Q: What does r²SCAN give for LiScO2 [P63/mmc]?
A: The electron effective mass is 0.60 m0.

Q: What does GGA-PBEsol give for Cs4HfZrI12 [R-3m] (under biaxial strain of +2% in the (10-10) plane)?
A: The energy relative to the unstrained structure is 2.067 meV per atom and the mean biaxial stress (tension positive) is 0.365 GPa.

Q: What does GGA-PBEsol give for GaAl2N3 [P3m1]?
A: The atomic volume is 10.8 Å^3/atom.

Q: What does GGA-PBEsol give for NaCu3O2 [R-3m] (remark: without LO-TO splitting)?
A: The maximum zone-center phonon frequency (no LO-TO splitting) is 663 1/cm.